First-principles data

HSE06 run on Rb6AlP3 [P21/m, monoclinic] finished: calculated least direct gap = 1.36 eV, calculated band gap with spin-orbit coupling = 1.24 eV